{"compound": "berlinite (AlPO4)", "space_group": "P3121, trigonal", "system": "(11-20) biaxial strain, ε = -1.6%", "method": "r2SCAN meta-GGA", "energy relative to the unstrained structure [meV/atom]": 2.423, "direction-averaged in-plane stress σip (positive for tension) [GPa]": -1.454}
{"compound": "indium aluminum antimonide In2AlSb3", "space_group": "P3m1, trigonal", "system": "uniaxial strain ∥ [11-20]: +1%", "method": "LAK", "energy relative to the unstrained structure [meV/atom]": 0.722, "σ_uniaxial (tensile > 0) [GPa]": 0.688}
{"compound": "SnGe2Si7", "space_group": "R3m, rhombohedral", "system": "(0001) biaxial strain, ε = +1.5%", "method": "DFT (PBE)", "out-of-plane strain normal to (0001) [%]": -0.558}
{"compound": "tantalum niobium titanium silicide TaNbTi2Si4", "space_group": "Pmmm, orthorhombic", "system": "under 2.5 GPa", "method": "DFT (PBEsol)", "unit-cell edge length a [Å]": 3.528, "lattice constant b [Å]": 4.451, "c-axis lattice parameter [Å]": 7.483, "density [g/cm^3]": 6.811, "average nearest-neighbor distance ⟨dNN⟩ [Å]": 2.553}
{"compound": "rhombohedral BaTiO3", "space_group": "R3m", "system": "+1.6% uniaxial strain along [0001]", "method": "DFT (PBE)", "remark": "doubtful", "mh* (harmonic average over directions) [m_0]": 2.057}
{"compound": "hafnium titanium oxide HfTiO4", "space_group": "Pc, monoclinic", "system": "uniaxial strain ∥ [100]: +0.5%", "method": "DFT (PBE)", "longest center-to-vertex distance in the O coordination polyhedron [Å]": 2.182, "mean lateral strain ε_lat [%]": -0.150}
{"compound": "Lu-Mn-Hg compound LuMnHg2", "space_group": "P4/mmm, tetragonal", "system": "(100) biaxial strain, ε = +2%", "method": "DFT (PBEsol)", "c-axis lattice parameter [Å]": 6.950, "density [g/cm^3]": 12.91, "average nearest-neighbor distance ⟨dNN⟩ [Å]": 2.926, "minimum first-shell distance around Mn [Å]": 2.869, "longest center-to-vertex distance in the Mn coordination polyhedron [Å]": 2.869, "out-of-plane strain normal to (100) [%]": -2.750}
{"compound": "ScInN2", "space_group": "P3m1", "method": "MACE-MPA-0 (machine-learned potential)", "ΔHf [eV atom⁻¹]": -0.84}
{"compound": "YLuSi2O7", "space_group": "C2/m, monoclinic", "method": "DFT (PBE)", "ΔHf [eV atom⁻¹]": -3.27}
{"compound": "SnGe3Se4", "system": "sheet, +1.6% biaxial strain in its plane", "method": "rSCAN", "remark": "doubtful: it relaxed to a cell whose proportions differ from the given one's by over 8%", "ionisation energy [eV]": 5.12}
{"compound": "Sr2HfTiO6", "space_group": "Amm2", "method": "PBEsol+U", "remark": "doubtful", "mh* (harmonic average over directions) [m_0]": 1.278}
{"compound": "A-type Sc2O3", "method": "DFT (PBE)", "lowest optical-branch frequency at the BZ center (negative for an imaginary mode) [cm^-1]": 176.2}